Simulation summary

| Compound | Space group | Method | Magnetic moment [Bohr magnetons per atom] |
|---|---|---|---|
| F$_4$GaIn | No. 127 | r²SCAN+rVV10 | 0.00 |
| Eu2ZnSb2 | Pmmn | DFT-r2SCAN | 2.80 |